First-principles data

We ran r2SCAN+rVV10 on ZrCl4 adsorbed on the amorphous HfO2 surface carrying 6.7 OH per square nanometre (molecular adsorption, coverage 0.84 nm⁻²) (remark: one small patch, and a learned potential made the glass; a bond of the surface opens) and found that its minimum Cl-Hf distance between adsorbate Cl and surface Hf is 2.62 Å, its minimum Zr-O distance between adsorbate Zr and surface O is 1.94 Å, its shortest H···Cl hydrogen-bond distance (surface O-H donor) is 2.07 Å and its maximum change in Zr–Cl bond length upon adsorption is 0.332 Å. When surface-bound cyclo-CH(SiCl2)CHCHCHCH on Si-terminated, (210)-oriented HfSi (unit cell with b < c < a) is calculated with rev-vdW-DF2, the nearest surface Hf distance from adsorbate Cl is 2.69 Å, the nearest surface Hf distance from adsorbate Si is 2.57 Å, the nearest surface Hf distance from adsorbate C is 2.72 Å, the intramolecular Cl–Si bond length of the adsorbed species is 2.31 Å, the intramolecular Si–C bond length of the adsorbed species is 1.98 Å and the length of the longest C-C bond within the adsorbed species is 1.48 Å.